Simulation summary

formula  space group  method  result
SrCa<sub>2</sub>Al<sub>6</sub>C<sub>6</sub>  Pnma, orthorhombic  hybrid DFT (HSE06)  calculated band gap E<sub>g</sub> 2.1 eV
Li<sub>2</sub>Be<sub>7</sub>Nb<sub>2</sub>O<sub>11</sub>  P3m1, trigonal  DFT (r2SCAN)  cell volume per atom 8 Å³/atom